Computed values

Compound, Space group, lab value, Method, Remark, Result
HgLiCl3, Pnma, -, HSE06, -, calculated least direct gap 4.02 eV
M'-TaTmO4, -, -, HSE06, 4f levels left out, calculated least direct gap 6.10 eV
ZnBa2Si2O7, C2/c, -, r2SCAN+U, -, calculated least direct gap 4.91 eV
Zr3Ba4O10, I4/mmm, -, HSE06, -, calculated least direct gap 4.89 eV
HgMgTeSe, R3m, -, HSE06, -, calculated least direct gap 1.04 eV; calculated band gap with spin-orbit coupling 0.74 eV
antipolar orthorhombic HfO2, -, "HfO2 (phase not stated): smallest direct gap = 5.9 eV; HfO2 (tetragonal, P42/nmc): density = 10.01 g/cm³ (high-temperature phase)", HSE06+D3, -, calculated least direct gap 6.19 eV; density 10.74 g/cm³; energy above competing phases 7 meV/atom
low-temperature GeS2, Fdd2, -, HSE06, -, calculated least direct gap 3.61 eV
NaSi, C2/c, -, HSE06, -, calculated least direct gap 1.77 eV
CuP2, P2_1/c, "density = 4.2 g/cm³ (CuP2 type, 298 K)", HSE06+D3, -, calculated least direct gap 1.57 eV; density 4.52 g/cm³; energy above competing phases -52 meV/atom
GeTe2O6, P2_1/c, -, r2SCAN, -, calculated least direct gap 4.53 eV
CdSb2S4, C2/m, -, HSE06, -, calculated least direct gap 2.27 eV; density 4.29 g/cm³; energy above competing phases 19 meV/atom
Y2C3N6, R-3c, -, HSE06, -, calculated least direct gap 5.32 eV; calculated band gap with spin-orbit coupling 5.23 eV
PbK2O3, Cmc2_1, -, r2SCANh, -, calculated least direct gap 2.67 eV; calculated band gap with spin-orbit coupling 2.66 eV; density 5.02 g/cm³; energy above competing phases 26 meV/atom
V5S8, C2/m, -, HSE06, -, calculated least direct gap 1.10 eV
Al2C3N6, R-3c, -, HSE06, -, calculated least direct gap 4.21 eV
GaMgAgSe3, C222, -, HSE06, -, calculated least direct gap 1.65 eV